Calculated properties

With DFT (LDA), we obtain for RhIrFeGe in F-43m (remark: doubtful: it includes the strain energy of another functional's geometry) a ΔE_f of -0.11 eV atom⁻¹.
Calculations on Mg2TaPt3 in P4/mmm with DFT (r2SCAN) yield an average DOS within approximately ±0.2 eV of the Fermi level of 0.398 states/eV per atom, a polarization-averaged intraband plasma energy of 6.091 eV, a basal-plane Drude plasma energy ħω_p of 5.870 eV, a Drude ħω_p (c-axis component) of 6.511 eV, an orientation-averaged ρλ product of 10.73 10⁻¹⁶ Ω m² and a (ρλ)_ab of 11.28 10⁻¹⁶ Ω m².
Calculations on Cd6S5Se in R3m with Stillinger-Weber (force field) yield an elastic tensor component C44 of 36.97 GPa, a Hill-averaged Poisson ratio of 0.229, a v_L (polycrystal) of 4.745 km s⁻¹, a transverse wave speed c_T in a polycrystalline solid of 2.815 km s⁻¹ and a Debye temperature from elastic constants of 316.1 K.
With hybrid DFT (HSE06), we obtain for BaClBr in R-3m a calculated smallest direct gap of 6.310 eV.